formula & symmetry & method & net magnetization [μB per atom] \\
\hline
BaAg2Te2 & Pnma & r²SCAN & 0.00 \\
nickelous oxide (NiO) & Fm-3m, #225 & r²SCAN+U & 0.00 \\
LuZnGaO$_4$ & P2/m, #10 & r²SCAN & 0.00 \\
tetragonal caesium azide & - & r²SCANh & 0.00 \\
lutetium sesquitelluride (Lu$_2$Te$_3$) & Fddd, #70 & r²SCAN & 0.00 \\
AgBSe$_2$ & I-42d, #122 & r²SCANh & 0.00 \\
Ag$_2$Zn$_2$Mo$_3$O$_{12}$ & P1, #1 & HSE06 & 0.00 \\
LaBiO2I2 & P4mm & r²SCAN+D4 & 0.00 \\
KMo$_3$S$_3$ & P6$_3$/m, #176 & r²SCAN+rVV10 & 0.00 \\
HfGeH & C2/m, #12 & r²SCAN & 0.00 \\
CaScRh$_2$ & P4/mmm, #123 & r²SCAN & 0.00 \\
MgB & R-3m & r²SCAN+rVV10 & 0.00 \\
ZrTaC$_2$ & P4/mmm, #123 & r²SCAN & 0.00 \\
2H-tungsten(IV) sulfide & P6$_3$/mmc, #194 & optB86b-vdW & 0.00 \\
Th7Ni3 & P63mc & r²SCAN & 0.00 \\
Hf$_4$C$_3$ & C2/c, #15 & r²SCAN & 0.00 \\
NpRh$_4$Zn$_3$ & P4/mmm, #123 & r²SCAN & 0.34 \\
LiLuTe$_2$ & P3m1, #156 & r²SCAN & 0.00 \\
Y2MgNi2 & P4/mbm & r²SCAN & 0.00 \\
NiAuIn$_4$ & P4/mmm, #123 & r²SCAN & 0.00 \\
InSb3Se6 & R3m & HSE06+D3 & 0.00 \\
Zr$_2$Be$_2$Tl & Cmmm, #65 & r²SCAN & 0.00 \\
Fe5Sn & P-3m1 & r²SCAN & 2.18 \\
AgBTeS & Cc, #9 & r²SCAN & 0.00 \\